First-principles data

formula, space group, functional, atomic volume [Å3/atom]
Nb6Mn6ZnGaSi4, "P-62m, #189", r2SCAN meta-GGA, 15